Simulation summary

We ran DFT (PBEsol) on hexagonal ZrTa2NbN4 (P-6m2) and found that its elastic constant C33 is 645.2 GPa, its elastic constant C44 is 183.9 GPa, its Voigt-Reuss-Hill Poisson ratio ν_VRH is 0.247, its longitudinal wave velocity of the polycrystalline aggregate is 7.163 km s⁻¹, its v_t (polycrystal) is 4.154 km s⁻¹ and its θ_D from elastic constants is 622.5 K.

We ran DFT (PBEsol) on hexagonal CaVGe3 (P63/mmc) and found that its elastic constant C33 is 157.8 GPa, its elastic constant C44 is 60.36 GPa, its Voigt-Reuss-Hill Poisson ratio ν_VRH is 0.262, its longitudinal wave velocity of the polycrystalline aggregate is 5.414 km s⁻¹, its v_t (polycrystal) is 3.073 km s⁻¹ and its θ_D from elastic constants is 386.6 K.

When hexagonal Zr3Ti3CoS2 (P-62m) is calculated with DFT (PBEsol), the elastic constant C33 is 248.2 GPa, the elastic constant C44 is 103.3 GPa, the highest Γ-point phonon frequency of the simulation cell is 305.3 cm^-1, the Voigt-Reuss-Hill Poisson ratio ν_VRH is 0.269, the longitudinal wave velocity of the polycrystalline aggregate is 6.483 km s⁻¹ and the v_t (polycrystal) is 3.643 km s⁻¹.

We ran DFT (PBEsol) on trigonal Ti10Ga6N (P-31m) and found that its elastic constant C33 is 182.3 GPa, its elastic constant C44 is 86.64 GPa and its Voigt-Reuss-Hill Poisson ratio ν_VRH is 0.272.

We ran DFT (PBEsol) on tetragonal WTiO4 (I41md) and found that its elastic constant C33 is 355.0 GPa, its elastic constant C44 is 106.7 GPa, its Voigt-Reuss-Hill Poisson ratio ν_VRH is 0.320, its longitudinal wave velocity of the polycrystalline aggregate is 7.164 km s⁻¹, its v_t (polycrystal) is 3.686 km s⁻¹ and its θ_D from elastic constants is 556.2 K.

When tetragonal PdPtSi (P4/nmm) is calculated with DFT (PBEsol), the elastic constant C33 is 374.6 GPa, the elastic constant C44 is 39.65 GPa, the Voigt-Reuss-Hill Poisson ratio ν_VRH is 0.364, the longitudinal wave velocity of the polycrystalline aggregate is 4.781 km s⁻¹, the v_t (polycrystal) is 2.209 km s⁻¹ and the θ_D from elastic constants is 302.0 K.

We ran DFT (PBEsol) on rhombohedral Ba8Ir4AlGa3 (R3m) and found that its elastic constant C33 is 17.43 GPa, its elastic constant C44 is 1.89 GPa, its highest Γ-point phonon frequency of the simulation cell is 302.0 cm^-1, its energy relative to the composition-weighted average of Ba2IrAl and Ba2IrGa in their R3m forms is -0.647 meV per atom, its Voigt-Reuss-Hill Poisson ratio ν_VRH is 0.387 and its longitudinal wave velocity of the polycrystalline aggregate is 1.989 km s⁻¹.

We ran DFT (PBEsol) on SrCaRhGa (R3m) and found that its elastic constant C33 is 26.39 GPa, its elastic constant C44 is 6.21 GPa, its Voigt-Reuss-Hill Poisson ratio ν_VRH is 0.362, its longitudinal wave velocity of the polycrystalline aggregate is 3.115 km s⁻¹, its v_t (polycrystal) is 1.449 km s⁻¹ and its θ_D from elastic constants is 157.0 K.

When tetragonal Zr2TiGe2 (P4/mbm) is calculated with DFT (PBEsol), the elastic constant C33 is 213.1 GPa, the elastic constant C44 is 115.6 GPa, the Voigt-Reuss-Hill Poisson ratio ν_VRH is 0.237, the longitudinal wave velocity of the polycrystalline aggregate is 6.092 km s⁻¹, the v_t (polycrystal) is 3.578 km s⁻¹ and the θ_D from elastic constants is 450.8 K.

When Zr4NiZn3 (P4/mmm) is calculated with DFT (PBEsol), the elastic constant C33 is 146.1 GPa, the elastic constant C44 is 32.00 GPa, the Voigt-Reuss-Hill Poisson ratio ν_VRH is 0.392, the longitudinal wave velocity of the polycrystalline aggregate is 4.687 km s⁻¹, the v_t (polycrystal) is 1.975 km s⁻¹ and the θ_D from elastic constants is 257.0 K.